[r2SCAN] rhombohedral Zr3TeSe2 (No. 155): formation enthalpy = -1.34 eV per atom
[rSCAN] trigonal BaSr2Fe2SnO9 (No. 164): net spin moment = 0.53 μB/atom
[HSE06] EuCrO3 (Pnma) (remark: not the ground state; doubtful): calculated bandgap = 1.29 eV
[WC] tetragonal BaMgAu(101) (No. 129), 4.0 Å film: work function φ = 3.10 eV
[N12] orthorhombic LaIr2Al3(110) (No. 63), 6.2 Å film: calculated bandgap = 0.00 eV
[LDA] monoclinic Mn2SnS6 (No. 12): calculated bandgap = 0.00 eV
[mBEEF] orthorhombic MgPd2As (No. 63): calculated bandgap = 0.00 eV
[r2SCAN+rVV10] monoclinic Mg6PSe5 (No. 8), close pair (remark: doubtful): binding energy Eb of the defect pair (negative for attraction) = -1.610 eV
[PET-MAD-S 1.6 (machine-learned potential)] tetragonal HfZrAg(110) (No. 123), 6.8 Å film: specific surface energy = 1.96 J/m2
[HSE06] monoclinic HfVO4(010) (No. 13), 5.1 Å film: valence band maximum below the vacuum level = 6.98 eV
[BLYP] rhombohedral Zr5SeO7 (No. 160) (remark: doubtful: it includes the strain energy of another functional's geometry): formation enthalpy = -2.84 eV per atom
[PET-OMat-S (machine-learned potential)] tetragonal LiInMn4Rh6 (No. 139): Voigt–Reuss–Hill shear modulus = 65.90 GPa, Hill Young's modulus EH = 171.9 GPa, maximum phonon frequency at Γ (simulation cell) = 363.8 cm⁻¹, energy of mixing ΔE_mix (reference states: InMn2Rh3 and LiMn2Rh3, both in space group P4/mmm) = -20.21 meV per atom, ν (Hill average) = 0.304, longitudinal wave velocity of the polycrystalline aggregate = 5.017 km s⁻¹
[vdW-DF2] tetragonal Fe2PtNi(100) (No. 119), 3.7 Å film: density of states within about 0.2 eV of the Fermi energy = 1.004 states/eV per atom, spin polarization around the Fermi energy = -59.35 %, max. atomic spin moment ms = 3.084 μB
[r2SCAN] tetragonal ScRh2NiB (No. 123), neutral rhodium-on-scandium antisite, 30-atom cell: density of states within about 0.4 eV of the Fermi energy = 0.476 states/eV per atom, spin polarization around the Fermi energy = -29.95 %, total spin moment ms of the cell = 3.615 μB, max. atomic spin moment ms = 1.765 μB
[AM05] Rh3Ni3Cu2Al8 (P4/mmm), neutral Cu-on-Rh antisite (site 1 of 3), 32-atom cell, from the pure elements (remark: doubtful: it includes the strain energy of another functional's geometry): defect formation enthalpy ΔHf = 1.40 eV
[r2SCAN] tetragonal FeRhNi6 (No. 123), substitutional ruthenium impurity at the iron site, 1 in 4 (remark: doubtful: it includes the strain energy of another functional's geometry): substitution energy E_sub = 0.91 eV
[PBE0] cubic K4Ta3BiO12 (No. 229), substitutional niobium impurity at the tantalum site, 1 in 6: calculated widest band gap in the vicinity of the Fermi level = 2.997 eV, calculated ε(lowest unoccupied) − ε(highest occupied) = 2.997 eV
[PBEsol] tetragonal K2CaCdSb2 (No. 115), substitutional zinc impurity at the cadmium site, 1 in 4: calculated widest band gap in the vicinity of the Fermi level = 0.742 eV, calculated ε(lowest unoccupied) − ε(highest occupied) = 0.742 eV
[SevenNet-l3i5 (machine-learned potential)] tetragonal Ba3Ti2O6 (No. 139): minimum optical phonon frequency ω_min at the Γ point (imaginary modes negative) = 64.74 cm⁻¹
[SevenNet-l3i5 (machine-learned potential)] monoclinic V10Mn(100) (No. 12), 20.6 Å film: specific surface energy = 3.04 J/m2
[r2SCAN] trigonal Ca3Pd2Ga3Ge (No. 157): density of states within about 0.4 eV of the Fermi energy = 0.362 states/eV per atom
[BEEF-vdW] tetragonal La4SnSb2 (No. 122), neutral tin-on-antimony antisite, 28-atom cell, from the pure elements (remark: doubtful: it includes the strain energy of another functional's geometry): defect formation enthalpy ΔHf = 0.83 eV
[SCAN+rVV10] orthorhombic CsRbPtBi2 (No. 63) (remark: doubtful: it includes the strain energy of another functional's geometry): formation enthalpy = -0.44 eV per atom
[MACE-MPA-0+D3(BJ) (machine-learned potential)] In2S2Se (R-3m), sheet, 1 layer: formation enthalpy = -0.56 eV per atom
[r2SCAN+D3(BJ)] monoclinic Ga6Te3SeS2 (No. 8): formation enthalpy = -0.56 eV per atom
[PBEsol] orthorhombic Ti3VRu2Si4 (No. 38): density of states within about 0.4 eV of the Fermi energy = 0.766 states/eV per atom, spin polarization around the Fermi energy = 4.60 %, max. atomic spin moment ms = 0.421 μB
[HSE06] rhombohedral PtPd2Ge4(11-20) (No. 166), 7.9 Å film (remark: doubtful: it includes the strain energy of another functional's geometry): specific surface energy = 1.01 J/m2
[r2SCAN] tetragonal CsBr2(110) (No. 139), 13.8 Å film: specific surface energy = 0.09 J/m2
[r2SCAN+SOC] tetragonal HfPt6Cu (No. 123), neutral copper-on-platinum antisite (next to 4 Hf and 8 Pt), 32-atom cell, from the pure elements: defect formation enthalpy ΔHf = 0.50 eV
[HSE06] orthorhombic BaInSb (No. 62), substitutional silicon impurity at the antimony site, 1 in 8: calculated ε(lowest unoccupied) − ε(highest occupied) = 0.000 eV
[r2SCAN] NiCuF6 (R-3), (11-20) surface, 4.9 Å film: specific surface energy = 0.73 J/m2
[r2SCAN+rVV10] triclinic Mo2SeTe3 (No. 1), substitutional chlorine impurity at the selenium site (site 1 of 2), 1 in 4: substitution energy E_sub = 0.54 eV